Simulation summary

α-Ti (P63/mmc); PBEsol; density of states within about 0.2 eV of the Fermi energy: 1.065 states/eV per atom; average Fermi velocity: 2.757 10⁵ m/s
CaZnO$_2$ (P$\bar{4}$m2); MACE-MPA-0+D3(BJ) (machine-learned potential); cell volume per atom: 13.0 Å³ per atom
hexagonal Ti3ReS8 (P-6m2); PBE; maximum local spin moment: 0.000 μB
MoW$_6$Co (P$\bar{6}$m2); PBE; net spin moment: 0.12 μ_B/atom